Computed values

* Pb2ZrTiO6 (R3m, No. 160): PBE relative energy E_rel (reference: Pmm2 structure) 5.02 meV/atom